| crystal | system | functional | remark | segregation energy E_seg (zero: solute substituting in bulk NiAl, negative: bound) [eV] |
|---|---|---|---|---|
| tungsten substituting for aluminum at the Σ9 (221)[11̄0] symmetric tilt grain boundary in CsCl-type NiAl | solute on the Al site 0.2 Å away from the interface plane, boundary area of 0.74 nm² per solute atom | DFT-r2SCAN | not checked against measurements | -0.33 |